First-principles data

According to r²SCAN+rVV10 shifted to the HSE06 gap, Tl5BrF4 (C2/m) has a real part of the refractive index for E ∥ b at 589 nm of 2.30, a real part of the refractive index for E ∥ a at 589 nm of 2.37 and a refractive index n for 589 nm light polarised normal to (001) of 2.42.
According to r²SCAN, Pt2Al (Pnma) has a computed Eg of 0.00 eV.